Calculated properties

B-Ta2O5 in C2/c, Pt on Ta's site by r2SCAN with HSE06 band edges (remark: a further charge may be stable) → minimum stable charge state -5 e
luzonite Ga0.75Al0.25As in No. 215, substitutional P on the Ga site, an ordered alloy by HSE (remark: a charge may not be stable) → minimum stable charge state -1 e
galena (PbS), substitutional W on the Pb site by DD-RSH-CAM (remark: a further charge may be stable; this method missed its lab check) → minimum stable charge state 0.00 e
BiSbTe3 in No. 10, substitutional Ga on the Bi site, an ordered alloy by r2SCAN+rVV10 with HSE06 band edges (remark: a further charge may be stable; a charge may not be stable; a lower state may be missing; this method missed its lab check) → minimum stable charge state -2 e
rhombohedral perovskite AlLaO3, substitutional Ca on the Al site by HSE (remark: a further charge may be stable; not checked against measurements) → minimum stable charge state -1 e
ordered Mg0.75Cd0.25Te in No. 215, substitutional Ta on the Cd site, an ordered alloy by DD-RSH-CAM → minimum stable charge state 0.00 e
zircon-type ZrSiO4, substitutional Au on the Zr site by DD-RSH-CAM (remark: a further charge may be stable) → minimum stable charge state -3 e
orthorhombic Sb2Se3, Ni interstitial by HSE (remark: a lower state may be missing; a further charge may be stable; this method missed its lab check) → minimum stable charge state 0.00 e
zircon-type HfSiO4, Pd interstitial by DD-RSH-CAM (remark: a lower state may be missing; a further charge may be stable; the carriers may be the host's own; a charge may not be stable; this method missed its lab check) → minimum stable charge state -4 e
ordered Ga0.75Al0.25P in No. 215, Zn interstitial, an ordered alloy by DD-RSH-CAM (remark: a further charge may be stable; a lower state may be missing; the guest may have taken a host atom's site; this method missed its lab check) → minimum stable charge state 0.00 e
rutile GeO2, Ar interstitial by HSE (remark: the carriers may be the host's own; a lower state may be missing; this method missed its lab check) → minimum stable charge state 0.00 e
ordered Mg0.25Zn0.75Se in No. 215, substitutional Re on the Mg site, an ordered alloy by r2SCAN with HSE06 band edges → minimum stable charge state 0.00 e
ordered In0.25Al0.75As in No. 215, Ti interstitial, an ordered alloy by r2SCAN with HSE06 band edges (remark: a lower state may be missing; a further charge may be stable) → minimum stable charge state 0.00 e
3R-MoS2 in R3m, Au on Mo's site by r2SCAN+rVV10 with HSE06 band edges (remark: a charge may not be stable) → minimum stable charge state -2 e
Al4Sb3As in P-43m, Rh on Al's site, an ordered alloy by DD-RSH-CAM (remark: a charge may not be stable) → minimum stable charge state -2 e
ordered In0.25Al0.75P in No. 215, substitutional Rh on the In site, an ordered alloy by r2SCAN with HSE06 band edges (remark: a charge may not be stable) → minimum stable charge state -2 e
HfO2 in No. 29, substitutional Ir on the Hf site by HSE → minimum stable charge state -5 e
2H-MoSe2 in P63/mmc, Sc on Mo's site by r2SCAN+rVV10 with HSE06 band edges (remark: a charge may not be stable; this method missed its lab check) → minimum stable charge state -3 e
ordered Mg0.5Zn0.5Se in No. 115, substitutional Re on the Zn site, an ordered alloy by r2SCAN+rVV10 with HSE06 band edges (remark: a further charge may be stable) → minimum stable charge state -1 e
zinc-blende ZnS in No. 216, Ti interstitial by DD-RSH-CAM (remark: a lower state may be missing; the guest may have taken a host atom's site; this method missed its lab check) → minimum stable charge state 0.00 e
cubic Sc2O3, substitutional Rh on the Sc site, on the 8a site with 6 O neighbours at a mean 2.12 Å by DD-RSH-CAM (remark: a further charge may be stable) → minimum stable charge state -4 e
ordered Ga0.5Al0.5Sb in No. 115, substitutional Rh on the Ga site, an ordered alloy by r2SCAN+rVV10 with HSE06 band edges → minimum stable charge state -1 e
Al7BN8 in No. 8, substitutional Ce on the B site, an ordered alloy by r2SCAN with HSE06 band edges (remark: a charge may not be stable; the carriers may be the host's own; not checked against measurements) → minimum stable charge state -2 e
ordered GeSe0.75S0.25 in No. 2, substitutional Si on the S site, an ordered alloy by HSE (remark: a further charge may be stable) → minimum stable charge state -2 e